Computed values

r²SCAN run on Nb2Fe3Si in P63/mmc, #194 finished: mean Bader charge (Nb) = 0.91 e, mean Bader charge (Fe) = -0.36 e, mean Bader charge (Si) = -0.74 e
r²SCAN run on Ca2Ni3Ir in R-3m, #166 finished: mean Bader charge (Ca) = 1.29 e, mean Bader charge (Ni) = -0.43 e, mean Bader charge (Ir) = -1.29 e
r2SCAN+rVV10 run on Cs4AuI3 in Cmmm finished: electrons per atom (filled shells, Cs 5p) = 6.0, band centre from the valence band top (filled shells, Cs 5p) = -7.33 eV, electrons per atom (filled shells, Au 5d) = 10, band centre from the valence band top (filled shells, Au 5d) = -0.95 eV, electrons per atom (filled shells, I 5p) = 5.7, band centre from the valence band top (filled shells, I 5p) = -0.85 eV
r²SCAN run on ZrRhGa in P-62m, #189 finished: unscreened plasma energy of free electrons = 3.16 eV, least unscreened plasma energy over polarisations = 2.38 eV, lowest plasmon = 16.98 eV, sunlight absorbed by an opaque piece = 47 %, daylight through a 10 nm film = 16 %, width of hyperbolic range = 0.00 eV
r²SCAN run on CaCu9Sn4 in I4/mcm finished: states at Fermi level with spin-orbit coupling = 0.19 per eV per atom
r²SCAN run on LaRh2Ge2 in I4/mmm, #139 finished: interband ε2 (0.5 eV) = 39, interband ε2 (0.75 eV) = 27, interband ε2 (1 eV) = 26, interband ε2 (1.25 eV) = 22, interband ε2 (1.5 eV) = 16, interband ε2 (2 eV) = 15
r²SCAN run on YPtSn in Pnma, #62 finished: resistivity times mean free path along worst axis = 26.6 ×10⁻¹⁶ Ω m²
r²SCAN run on Ba2F5 in Ibam, #72 finished: computed whole band gap of the insulating spin = 8.40 eV
r²SCAN run on Na2Zn(SeO4)2·2H2O in P-1, #2 finished: hole mass (at 16° from [1−1−1]) = 1.9 m_e, hole mass (at 19° from the normal to the ac plane) = 4.2 m_e, hole mass (at 14° from [101]) = 8.8 m_e
HSE run on Li2TlCrF8 in Cmmm, #65 finished: sizes of the largest moments within atomic spheres (Cr) = 2.41 μB
r2SCAN+rVV10 shifted to the HSE06 gap run on C14H18 in P21/c finished: onset of direct absorption at 1 per μm = 5.60 eV, computed onset above band gap = 0.22 eV, onset of direct absorption at 10 per μm = 5.70 eV, direct absorption at 589 nm = 0.00 per μm, efficiency of an ideal solar cell 0.5 μm thick by direct absorption = 0.0 %
r2SCAN+rVV10 run on Rb4Y3ScS8 in R-3m, #166 finished: electrons per atom (filled shells, Rb 4p) = 6.0, band centre from the valence band top (filled shells, Rb 4p) = -10.24 eV, electrons per atom (filled shells, Y 4d) = 1.7, electrons per atom (filled shells, Sc 3d) = 1.5, electrons per atom (filled shells, S 3p) = 5.0, band centre from the valence band top (filled shells, S 3p) = -1.49 eV